RbK2BiCl6 [R3] | r²SCAN + spin-orbit coupling | valence-band spin splitting Δ_v 0.00 meV | spin-orbit-induced spin splitting in the conduction band 24 meV | spin-splitting parameter α of the conduction band 0.15 eV Å